Computed values

Compound, Space group, Case, Functional, Remark, Result
trigonal Ni₂Al₃, "P-3m1, trigonal", "La on the Al site, most favorable crystallographically distinct site", PBEsol on r²SCAN geometries, not checked against measurements, "defect formation energy of dissolved La, chemical potentials fixed by bulk La and bulk Al 2.45 eV"
tetragonal Ti₂N, "P4₂/mnm, tetragonal", interstitial Pd atom, r²SCAN, not checked against measurements, "dissolution energy of Pd, referenced to bulk Pd 3.76 eV"